* GeScBiTe4 in I-4m2: r2SCAN (remark: doubtful: the cell and its end members may not have kept one structure) mixing energy relative to GeSc$_{2}$Te$_{4}$ and GeBi$_{2}$Te$_{4}$ in the I$\bar{4}$m2 structure 18.52 meV per atom